tetragonal copper dialuminide [I4/mcm, No. 140], Cl-O complex (off-center substitutional Cl at the Al site, interstitial O), θ phase structure, 96-site supercell, 2.80 Å apart, sharing 1 host neighbour, Cl beside 3 Al, O beside 3 Al / DFT-r2SCAN (remark: not checked against measurements; the lone Cl has another site of nearly the same energy; may include binding to the vacancy beside Cl; may not be converged with the k-mesh) / binding energy (positive if they attract): -0.039 eV
Cd/GaSe monolayer with one upper-face Se monovacancy (one Cd atom, no substrate) / HSE06+rVV10 on r2SCAN+rVV10 geometries (remark: the same calculation in r2SCAN+rVV10 missed its lab check; a lower state that displaces an atom of the sheet isn't counted) / binding energy (at its deepest site, against the free atom, positive if bound): 0.35 eV / energy relative to an adatom on the pristine sheet (at its deepest site): -0.17 eV
Mo [Im-3m], Si-F pair (Si on Mo's site and F off-centre on a vacant Mo site), 108-site supercell, 4.64 Å apart, on lattice sites 4.46 Å apart, sharing 1 host neighbour, F beside 5 Mo / DFT-r2SCAN (remark: this method missed its lab check on indium's pairs in Cu and Ag; may include binding to the vacancy beside F; may not be converged with the k-mesh) / binding energy (positive if they attract): -0.039 eV
cubic tungsten [Im-3m, No. 229], Al_W-O_i pair, 108-site supercell, 4.28 Å apart, sharing 1 host neighbour, O beside 4 W / RPBE on rescaled r2SCAN geometries (remark: not checked against measurements; the interaction reaches far, so further shells and periodic images may matter) / binding energy (positive if they attract): -0.004 eV
Cu [Fm-3m], Co-N pair (Co on Cu's site and interstitial N), 108-site supercell, 3.12 Å apart, sharing 3 host neighbours, N beside 6 Cu / DFT-r2SCAN (remark: not checked against measurements; a lower filling of the d orbitals may be missing) / binding energy (positive if they attract): -0.057 eV
cubic cobalt [Fm-3m, No. 225], Mn_Co-O_i pair, 108-site supercell, 1.94 Å apart, sharing 4 host neighbours, O beside 5 Co / DFT-r2SCAN (remark: not checked against measurements; r2SCAN overstates cobalt's moment; the functionals find different magnetic states) / binding energy (positive if they attract): 0.287 eV
one Sr atom on free-standing monolayer 1H-WS2 with a vacancy of one W and three of its S neighbours (cut from the upper face) / RPBE on r2SCAN+rVV10 geometries (remark: the same calculation in r2SCAN+rVV10 missed its lab check) / binding energy (at its deepest site, against the free atom, positive if bound): 3.16 eV / energy relative to the free atom (at the transition state for passing through): -1.11 eV / energy relative to an adatom on the pristine sheet (at its deepest site): -2.93 eV / energy relative to an adatom on the pristine sheet (at the transition state for passing through): -0.88 eV
Al [Fm-3m], Si-H pair (Si on Al's site and interstitial H), 108-site supercell / PBEsol on rescaled r2SCAN geometries (remark: not checked against measurements) / binding energy (of the most stable configuration found, positive if they attract): 0.006 eV
cubic ruthenium aluminide [Pm-3m, No. 221], C-O interstitial pair, CsCl type structure, 108-site supercell / PBEsol on rescaled r2SCAN geometries (remark: not checked against measurements) / binding energy (of the most stable configuration found, positive if they attract): -0.017 eV
one Sc adatom on free-standing monolayer h-BN with a Stone-Wales defect / RPBE on r2SCAN+rVV10 geometries (remark: the same calculation in r2SCAN+rVV10 missed its lab check) / binding energy (at its deepest site, against the free atom, positive if bound): 4.01 eV / energy relative to an adatom on the pristine sheet (at its deepest site): -4.08 eV
cubic iridium [Fm-3m, No. 225], chlorine-oxygen complex with each atom occupying its own iridium vacancy in an off-centre position, 108-site supercell, 2.23 Å apart, on lattice sites 2.72 Å apart, sharing no host neighbours, Cl beside 4 Ir, O beside 2 Ir / PBEsol on rescaled r2SCAN geometries (remark: the same calculation in r2SCAN missed its lab check on indium's pairs in Cu and Ag; may include binding to the vacancies beside the guests; the interaction reaches far, so further shells and periodic images may matter) / binding energy (positive if they attract): 0.925 eV
one Mg atom on substrate-free monolayer 1H-MoSe2 with a Mo-centred vacancy including three of its first-shell Se atoms (cut from the top face) / r2SCAN+rVV10 (remark: this method missed its lab check) / binding energy (at its deepest site, against the free atom, positive if bound): 2.77 eV / energy relative to the free atom (at the transition state for passing through): -2.46 eV / energy relative to bulk Mg (at its deepest site): -0.96 eV / energy relative to bulk Mg (at the transition state for passing through): -0.65 eV / energy relative to an adatom on the pristine sheet (at its deepest site): -2.34 eV / energy relative to an adatom on the pristine sheet (at the transition state for passing through): -2.04 eV
one Re atom on free-standing monolayer 1H-MoTe2 with two Te vacancies, one in each face and as close as they can be / RPBE on r2SCAN+rVV10 geometries (remark: the same calculation in r2SCAN+rVV10 missed its lab check) / binding energy (at its deepest site, against the free atom, positive if bound): 4.75 eV / energy relative to an adatom on the pristine sheet (at its deepest site): -4.01 eV
hexagonal ruthenium [P63/mmc, No. 194], H-N interstitial pair, 96-site supercell, 2.75 Å apart, sharing 2 host neighbours, H beside 6 Ru, N beside 6 Ru / PBEsol on rescaled r2SCAN geometries (remark: not checked against measurements) / binding energy (positive if they attract): -0.088 eV
one iridium atom on an unsupported, defect-free monolayer of 1T-PtS2 / rev-vdW-DF2 on r2SCAN+rVV10 geometries (remark: the same calculation in r2SCAN+rVV10 missed its lab check; at its deepest site the atom has taken the place of one Pt, which it pushed off) / binding energy (at its deepest site, against the free atom, positive if bound): 4.92 eV
lone hafnium atom on a free-standing one-layer 1T-HfS2 membrane with two S vacancies, one in each face and as near each other as possible / r2SCAN+rVV10 (remark: this method missed its lab check; a site away from the opening is lower) / binding energy (at its deepest site, against the free atom, positive if bound): 5.60 eV / energy relative to bulk Hf (at its deepest site): 1.09 eV / energy relative to an adatom on the pristine sheet (at its deepest site): -0.82 eV
orthorhombic nickel monosilicide [Pnma, No. 62], F-O pair (F off-centre on a vacant Si site and O off-centre on a vacant Ni site), MnP type structure, 96-site supercell, 2.47 Å apart, on lattice sites 2.26 Å apart, sharing no host neighbours, F beside 2 Ni, O beside 3 Si / RPBE on rescaled r2SCAN geometries (remark: not checked against measurements; may include binding to the vacancies beside the guests; the interaction reaches far, so further shells and periodic images may matter) / binding energy (positive if they attract): 0.952 eV
single chlorine atom on an unsupported h-BN monolayer missing one nitrogen atom, the relaxed defect's two sides differ, and one is called the upper / HSE06-D3(BJ) on r2SCAN+rVV10 geometries (remark: barely checked against measurements) / binding energy (at its deepest site, against the free atom, positive if bound): 4.70 eV / energy relative to ½ Cl2 (at its deepest site): -3.38 eV / energy relative to an adatom on the pristine sheet (at its deepest site): -4.20 eV
single Ta atom on suspended pristine single-layer h-BN, 4% biaxial tension applied / r2SCAN+rVV10 (remark: this method missed its lab check) / binding energy (at its deepest site, against the free atom, positive if bound): 1.12 eV / energy relative to the free atom (at the transition state for passing through): 1.82 eV / energy relative to bulk Ta (at its deepest site): 7.18 eV / energy relative to bulk Ta (at the transition state for passing through): 10.13 eV
one Re adatom on free-standing graphene with an alternating N,O rim-substituted divacancy (4 substituted sites) / r2SCAN+rVV10 (remark: this method missed its lab check; a lower state that displaces an atom of the sheet isn't counted) / binding energy (at its deepest site, against the free atom, positive if bound): 4.35 eV / energy relative to bulk Re (at its deepest site): 3.61 eV / energy relative to an adatom on the pristine sheet (at its deepest site): -4.19 eV
single Zr atom on free-standing 1H-MoS2 monolayer with a double O_S substitution at one S column / rev-vdW-DF2 on r2SCAN+rVV10 geometries (remark: the same calculation in r2SCAN+rVV10 missed its lab check; a lower state that displaces an atom of the sheet isn't counted) / binding energy (at its deepest site, against the free atom, positive if bound): 4.44 eV / energy relative to an adatom on the pristine sheet (at its deepest site): -1.04 eV
one Ga atom on free-standing monolayer 1T-HfSe2 with two Se vacancies, one in each face and as close as they can be / r2SCAN+rVV10 (remark: this method missed its lab check; the empty opening is metastable) / binding energy (at its deepest site, against the free atom, positive if bound): 2.65 eV / energy relative to bulk Ga (at its deepest site): 0.38 eV / energy relative to an adatom on the pristine sheet (at its deepest site): -0.48 eV
single C atom on free-standing h-BN (monolayer), four-atom vacancy of one N and its three neighbours, 6 rim–H terminations / r2SCAN+rVV10 (remark: barely checked against measurements; a lower state that displaces an atom of the sheet isn't counted) / binding energy (at its deepest site, against the free atom, positive if bound): 2.99 eV / energy relative to an adatom on the pristine sheet (at its deepest site): -1.93 eV